DFT results

| Formula | Symmetry | Method | Remark | Result |
|---|---|---|---|---|
| tetragonal WLi4O4 | I4/mmm, tetragonal | MACE-MPA-0 (machine-learned potential) | - | lowest q = 0 optical phonon frequency ν_opt (minus sign if imaginary) -32.95 cm⁻¹ |
| tetragonal SnPbO2 | I-4m2, tetragonal | B3LYP | doubtful: it includes the strain energy of another functional's geometry | energy relative to the Pmma ordering 2.621 meV/atom |